DFT results

Crystal & Space group & Functional & Remark & net magnetic moment μ [μB per atom] \\
\hline
lithium gallium diselenide & P-4m2 & r²SCAN+rVV10 & - & 0.00 \\
BeB2O4 & I-42d & HSE06 & - & 0.00 \\
Cu3Al4O8 & P21/c & r²SCAN+U & the magnetic order is undecided & 0.00 \\
La2Al2B9 & I4/mmm & r²SCAN & - & 0.00 \\
PbCu3O4 & Pm-3n & r²SCAN+U & - & 0.00 \\
Ca3VO4 & Pm-3m & r²SCAN+U & - & 0.00 \\
Fe2MnGa & P4/nmm & r²SCAN & - & 2.17 \\
Ba3Mg4Ru2 & I4/mcm & r²SCAN+rVV10 & - & 0.00 \\
Sc2ZrNi2 & C2/m & r²SCAN & - & 0.08 \\
BeAl2C2 & P3m1 & r²SCAN & - & 0.00 \\
yttrium monoaluminate & Pnma & SCAN & - & 0.00 \\
Ga15BiSb16 & I-43m & r²SCAN+rVV10 & - & 0.00 \\